According to DFT (r2SCAN), a manganese atom occupying an indium lattice site in bixbyite indium sesquioxide (In site of C2 symmetry, q = +2, 2 unpaired electrons) has a Mn-O bond length (4 nearest O atoms) of 1.86 Å and a distance from Mn to each of its 5th through 6th closest O neighbors of 2.07 Å. At the hybrid DFT (HSE06) level, a manganese atom occupying a tin lattice site in rutile stannic oxide (charge-neutral, N↑ − N↓ = 3) shows a Mn-O bond length (4 nearest O atoms) of 1.94 Å, a Mn–O stretching force constant for the 4 nearest O neighbors of 3.9 eV/Å², a distance from Mn to each of its 5th through 6th closest O neighbors of 1.95 Å and a bond-stretching force constant k between Mn and its 5th through 6th closest O atoms of 2.6 eV/Å².